Computed values

ScInAlGaO6 [R3] by PW91 (remark: doubtful: it includes the strain energy of another functional's geometry) => energy of mixing ΔE_mix (reference states: ScInGa2O6 and ScInAl2O6, both in space group R3) -0.391 meV per atom